Simulation summary

Formula  System  Functional  Average distance between Fe and the coordinating ring N of the ligand [Å]  Average Fe–O_w bond distance [Å]  Number of hydrogen bonds accepted from the solute by outer-shell water molecules  no. of H-bonds accepted from outer H₂O
dication [Fe(C3H4N2)2(H2O)4]²⁺ in water  octahedral, quintet, ligand bound by 2 ring N, protonated at ring N ×2; ligand, in any protonation state: pyrazole  B3LYP-D4/C-PCM with 12 explicit outer waters  2.143  2.199  9  3